Simulation summary

Formula, Symmetry, Method, Remark, Result
ordered Ti0.25Zr0.75O2, I4/mmm, r²SCAN, -, E_f -3.50 eV/atom
CsAsF6, R-3, PBEsol, without LO-TO splitting, highest optical phonon frequency at Γ 660 1/cm